Crystal & Space group & System & Method & Result \\
\hline
HfSi2 & P6/mmm & - & PBEsol & E_form -0.25 eV/atom \\
Ba2RuNbO6 & P4/mmm, no. 123 & biaxially strained by +1.6% in the (110) plane & MACE-MPA-0 (machine-learned potential) & V/N 14.3 Å3/atom \\
Zn2SSe & P3m1 & - & HSE06 & computed E_g^dir 2.714 eV \\
SnZrWSe6 & P3m1, no. 156 & P = 6 GPa & PBE+rVV10L & DOS near E_F (about ±0.2 eV) 0.246 states/eV per atom \\